First-principles data

MgAu₃ (Pm-3m, cubic), wavelength: 633, thickness: 10
functional: r2SCAN, from the optical spectrum
intraband plasma energy ħω_p: 8.36 eV